Simulation summary

Q: What does DFT-PBEsol give for RhPtPd₆ (P4/mmm)?
A: The N(E) within ~0.4 eV of EF is 1.646 states/eV per atom.

Q: What does DFT-PBEsol give for a (110) slab of GaAlNP (Pmc2₁) (6.1 Å thick)?
A: The electron affinity is 3.4 eV.

Q: What does mBEEF give for MgCu₂Zn₄ (R-3m)?
A: The N(E) within ~0.2 eV of EF is 0.182 states/eV per atom.

Q: What does BLYP give for the (110) surface of Hf5In3 (P4/mmm) (10.9 Å film)?
A: The computed E_gap is 0.0 eV.

Task: estimate the mBJ result for Na₃Ba₂SrAsSb₂ (Amm2).
Answer: hole conductivity effective mass (directional harmonic mean) 0.362 m_e

Q: What does DFT-r2SCAN give for neutral H at an interstitial site in InCrGaF₆ (C2) (27 atoms per supercell)?
A: The total spin magnetic moment of the cell is 11 μB and the maximum site-projected spin moment is 3.267 μB.

Q: What does optB88-vdW give for a (010) slab of SrRhBi (P2₁/m) (9.0 Å thick)?
A: The N(E) within ~0.2 eV of EF is 0.725 states/eV per atom.

Q: What does DFT-HSE06 give for Te substituting for Sb (site 6 of 8) in In2Ga3Al3Sb8 (P1) (1 in 16) (remark: doubtful: the k-mesh, or the interpolation on it, may be too coarse)?
A: The computed largest gap near EF is 0.658 eV.